Calculated properties

MS0 run on scheelite-type CaMoO4 [I41/a], As substituting for O, 1 in 16 finished: calculated electronic gap between occupied and empty levels = 0.747 eV